Computed values

Formula; Symmetry; Case; Theory; Remark; Result
Cs2TlCl3; Immm; -0.75% biaxial strain in the (001) plane; SCAN+rVV10; -; computed smallest direct gap 4.389 eV
AuCuInGaTe4; I-4, tetragonal; -; r²SCAN+rVV10+SOC; -; volume 30 Å³/atom
TiPdNiAu; I-4m2, tetragonal; -; HSE06; -; "density of states within about 0.2 eV of the Fermi level 0.295 states/eV per atom; mean Fermi velocity 6.021 10⁵ m/s"
Sr2Sb2O7; Imma; -; HSE06; without LO-TO splitting; top optical phonon 793 cm-1